Calculated properties

Formula & Space group & Method & Remark & Formation enthalpy [eV per atom] \\
\hline
Sr$_2$AgAuPd$_2$Si$_4$ & C222, no. 21 & r2SCAN & - & -0.6 \\
ordered Sc$_{0.5}$In$_{0.5}$N & P$\bar{4}$m2, no. 115 & WC & - & -0.8 \\
yttrium zirconium telluride YZrTe & P4/nmm, no. 129 & LDA & doubtful: it includes the strain energy of another functional's geometry & -0.9 \\
BaZnOTe & Cmcm, no. 63 & r2SCAN & - & -1.8 \\
scandium zinc indium oxide ScZn$_3$InO$_6$ & R3m, no. 160 & SCAN+rVV10 & doubtful: it includes the strain energy of another functional's geometry & -2.2 \\
Pb$_5$Sn$_2$S$_5$Se$_2$ & R3m, no. 160 & HSE06 & - & -0.5 \\
LaMnBiO6 & P312 & MS0 & not the ground state & -2.1 \\
TaVAsP & Imm2, no. 44 & PET-OMat-S (machine-learned potential) & - & -0.7 \\
ordered K$_2$S$_{0.5}$Se$_{0.5}$ & P4/mmm, no. 123 & MS-B86bl & - & -1.1 \\
BaSrCa$_2$Au$_4$Ag$_4$ & C2/m, no. 12 & BEEF-vdW & doubtful: it includes the strain energy of another functional's geometry & -0.5 \\
BaMgO2 & P4/nmm & LDA & - & -3.0 \\
AlBiO4 & Cmmm & RPA@r2SCAN & - & -1.9 \\
Ti6Mn4FeRu & I4/mmm & PBEsol & - & -0.4 \\
Ga5PAs4 & I-4 & MACE-MPA-0 (machine-learned potential) & - & -0.4 \\
RbPBr6 & C2/m & PET-MAD-S 1.6 (machine-learned potential) & doubtful: it relaxed to a cell whose proportions differ from the given one's by over 8% & -0.8 \\
MgPb2SnS4 & P2/m & r2SCAN & - & -0.8 \\